DFT results

Compound	Symmetry	Theory	Magnetic moment per atom [μB per atom]
filled skutterudite CaFe4Sb12	-	vdW-DF-cx	0.11
Ti4Ni2O	Fd-3m	optB86b-vdW	0.07